tetragonal NbHf2Sb (P4/mmm) | DFT-r2SCAN | E_f -0.38 eV per atom
cubic SrBaCsFrF6 (F-43m) | DFT-r2SCAN | E_f -3.61 eV per atom
tetragonal W3Ta2Ti (P4/mmm) | DFT-r2SCAN | E_f -0.01 eV per atom
CaLaNi (Cmcm) | SevenNet-l3i5 (machine-learned potential) | E_f -0.26 eV per atom
RuIrGe2 (Pmc21) | DFT (LDA) | E_f -0.30 eV per atom
orthorhombic Ga3Nb3Ti3Zr2Hf (Cmm2) | LAK (remark: doubtful: it includes the strain energy of another functional's geometry) | E_f -0.24 eV per atom
MgZnSn (P63/mmc) | DFT-PBEsol | E_f -0.06 eV per atom
orthorhombic In4AsSb3 (Amm2) | MS-PBEl | E_f -0.13 eV per atom
monoclinic InSbSTe2 (C2/m) | r2SCAN+D3(BJ) | E_f -0.39 eV per atom
CaLa2Ga3 (P4/mmm) | DFT (LDA) | E_f -0.52 eV per atom
tetragonal Ta2ZrTiGe2 (I4mm) | DFT-r2SCAN | E_f -0.60 eV per atom
tetragonal Al4AsSe3 (I4/mmm) | SevenNet-0 (machine-learned potential) | E_f -0.35 eV per atom
orthorhombic Cu2CaO4 (Pmna) | DFT-PBEsol | E_f -1.32 eV per atom
2H delafossite GaCuO2 | RPA@r2SCAN | E_f -1.58 eV per atom
Sr2PdPtAs2 (Pc) | DFT-HSE06 | E_f -1.13 eV per atom
monoclinic InTlCs2Te2 (Pm) | DFT-r2SCAN | E_f -0.78 eV per atom